{"formula": "oxygen substituting for nitrogen at the Pt(311)/GaN(101̄0) interface", "case": "0.67×10¹⁴ per cm²", "xc": "r2SCAN", "remark": "an idealized interface; this method failed its lab check on Si and Ge", "electron barrier change due to interface doping, ΦBn(doped) − ΦBn(clean) [eV]": -0.17}
{"formula": "hydrogen at an interfacial interstitial position in the PtSi(110)/Si₀.₅Ge₀.₅(111) contact", "case": "1.25×10¹⁴ per cm²", "xc": "r2SCAN", "remark": "another sort of site lies lower; the Fermi level reaches a band edge; an idealized interface; this method failed its lab check", "electron barrier change due to interface doping, ΦBn(doped) − ΦBn(clean) [eV]": 0.00}
{"formula": "gallium replacing silicon at the interface between Pt₂Si(001) and Si(001)", "case": "1.69×10¹⁴ per cm²", "xc": "r2SCAN", "remark": "another sort of site lies lower; an idealized interface; this method failed its lab check", "electron barrier change due to interface doping, ΦBn(doped) − ΦBn(clean) [eV]": 0.13}
{"formula": "boron impurity replacing silicon at the interface between type-B CoSi₂(111) and Si(111)", "case": "1.95×10¹⁴ per cm²", "xc": "HSE06", "remark": "another sort of site lies lower; the Fermi level reaches a band edge; a lone dopant may differ; an idealized interface; the same calculation in r2SCAN failed its lab check", "electron barrier change due to interface doping, ΦBn(doped) − ΦBn(clean) [eV]": 0.45}
{"formula": "C in place of Si at the interface of ZrSi2(010) on Si(001)", "case": "1.69×10¹⁴ per cm²", "xc": "r2SCAN", "remark": "another sort of site lies lower; a lone dopant may differ; an idealized interface; this method failed its lab check", "electron barrier change due to interface doping, ΦBn(doped) − ΦBn(clean) [eV]": 0.12}
{"formula": "Sb_Si substitutional impurity at the TiSi(010)∥Si(110) interface", "case": "1.59×10¹⁴ per cm²", "xc": "r2SCAN", "remark": "an idealized interface; this method failed its lab check", "electron barrier change due to interface doping, ΦBn(doped) − ΦBn(clean) [eV]": -0.01}
{"formula": "indium replacing silicon at the interface between NiSi(001) and Si(001)", "case": "1.12×10¹⁴ per cm²", "xc": "r2SCAN", "remark": "an idealized interface; this method failed its lab check", "electron barrier change due to interface doping, ΦBn(doped) − ΦBn(clean) [eV]": -0.04}
{"formula": "P in place of Ge at the interface of TiGe2(010) on Ge(001)", "case": "1.24×10¹⁴ per cm²", "xc": "r2SCAN", "remark": "the Fermi level reaches a band edge; an idealized interface; this method failed its lab check", "electron barrier change due to interface doping, ΦBn(doped) − ΦBn(clean) [eV]": -0.01}
{"formula": "C substituting for Si at the C54-TiSi₂(010)/Si(001) interface", "case": "1.35×10¹⁴ per cm²", "xc": "HSE06", "remark": "another sort of site lies lower; an idealized interface; the same calculation in r2SCAN failed its lab check", "electron barrier change due to interface doping, ΦBn(doped) − ΦBn(clean) [eV]": 0.08}
{"formula": "hydrogen on an interstitial interface site of a NiGe(010) film on Ge(001)", "case": "0.78×10¹⁴ per cm²", "xc": "r2SCAN", "remark": "another sort of site lies lower; the Fermi level reaches a band edge; an idealized interface; this method failed its lab check", "electron barrier change due to interface doping, ΦBn(doped) − ΦBn(clean) [eV]": -0.02}
{"formula": "Mg in place of Ga or In at the interface of TiN(001) on In0.5Ga0.5As(001)", "case": "1.44×10¹⁴ per cm²", "xc": "HSE06", "remark": "the Fermi level reaches a band edge; includes band bending; a coarse k-mesh; an idealized interface; the same calculation in r2SCAN failed its lab check on Si and Ge", "electron barrier change due to interface doping, ΦBn(doped) − ΦBn(clean) [eV]": 0.98}
{"formula": "Al_Si substitutional impurity at the IrSi(001)∥Si(111) interface", "case": "1.3×10¹⁴ per cm²", "xc": "HSE06", "remark": "another sort of site lies lower; an idealized interface; the same calculation in r2SCAN failed its lab check", "electron barrier change due to interface doping, ΦBn(doped) − ΦBn(clean) [eV]": -0.19}
{"formula": "CoSi₂(001)/Si(001) contact with a half-monolayer Co interface layer and Zr dopant on the interfacial Co site", "case": "1.69×10¹⁴ per cm²", "xc": "r2SCAN", "remark": "another sort of site lies lower; a lone dopant may differ; an idealized interface; this method failed its lab check", "electron barrier change due to interface doping, ΦBn(doped) − ΦBn(clean) [eV]": -0.46}
{"formula": "germanium replacing silicon at the interface between CoSi₂(110) and Si(110)", "case": "1.59×10¹⁴ per cm²", "xc": "HSE06", "remark": "an idealized interface; the same calculation in r2SCAN failed its lab check", "electron barrier change due to interface doping, ΦBn(doped) − ΦBn(clean) [eV]": 0.00}
{"formula": "B in place of Si at the interface of Ti(0001) on 4H-SiC(0001)", "case": "0.76×10¹⁴ per cm²", "xc": "r2SCAN", "remark": "an idealized interface; this method failed its lab check on Si and Ge", "electron barrier change due to interface doping, ΦBn(doped) − ΦBn(clean) [eV]": 0.03}
{"formula": "interfacial antimony impurity on silicon lattice sites, CoSi₂(001) on Si(001), sevenfold interface", "case": "0.84×10¹⁴ per cm²", "xc": "r2SCAN", "remark": "a nearly equal site gives another shift; an idealized interface; this method failed its lab check", "electron barrier change due to interface doping, ΦBn(doped) − ΦBn(clean) [eV]": -0.04}